Calculated properties

Cu substituting for Ir at the Σ3 (112)[1-10] symmetric tilt grain boundary in CsCl-type IrAl, substituting on the most compressed Ir site, one solute atom per 0.88 nm² by r2SCAN (remark: not checked against measurements) -> solute binding energy relative to a substitutional site in bulk IrAl, negative if bound 0.03 eV